With r2SCAN+rVV10, we obtain for Sr6P3O2 (I4/mmm, No. 139) a unscreened plasma energy of free electrons of 1.45 eV, a least unscreened plasma energy over polarisations of 0.54 eV, a lowest plasmon of 0.95 eV, a width of clear window above plasmon of 1.47 eV, a sunlight absorbed by an opaque piece of 78 % and a daylight through a 10 nm film of 89 %.
With r2SCAN+rVV10 shifted to the HSE06 gap, we obtain for Ba3S4I2 (C2/c, No. 15) a refractive index at long wavelengths of 2.11, an electronic permittivity of 4.45, a refractive index at 589 nm of 2.19, a birefringence at long wavelengths of 0.104, a birefringence at 589 nm of 0.122 and a Abbe number of 19.
With r²SCAN, we obtain for SrAuScSe3 (P21/m) a r2SCAN gap without the coupling of 0.05 eV.
With r²SCAN, we obtain for Y4MgAg3 (Pmmm, No. 47) an electrons per atom (filled shells, Y 4d) of 2.2, a band centre from the Fermi level (filled shells, Y 4d) of -1.62 eV, an electrons per atom (filled shells, Ag 4d) of 9.7 and a band centre from the Fermi level (filled shells, Ag 4d) of -5.14 eV.
Calculations on Y4Cu3O4S4 (I-42m, No. 121) with r²SCAN yield a reflectance (450 nm) of 19 %, a reflectance (550 nm) of 15 %, a reflectance (633 nm) of 19 % and a reflectance (650 nm) of 19 %.
With r²SCAN, we obtain for MgFe2B4 (Immm) a largest spin moment within a sphere of 2.09 μB.
Calculations on YCu4Ga (F-43m) with r²SCAN yield an elastic constant (C11) of 169 GPa, an elastic constant (C12) of 95.5 GPa and an elastic constant (C44) of 60.0 GPa.
Calculations on YMn4Am3O12 (Pm, No. 6) with HSE yield a calculated least direct gap of 1.83 eV.